First-principles data

Compound, Symmetry, Case, Functional, "Q_Zr (Bader, single atom at r = 3.5 Å from the defect centre) [e]", "Q_O (Bader, single atom at r = 3.6 Å from the defect centre) [e]", "Q_O (Bader, single atom at r = 3.8 Å from the defect centre) [e]"
monoclinic ZrO2, P21/c, "Vac_Zr, charge -4", r²SCAN, 2.64, -1.30, -1.31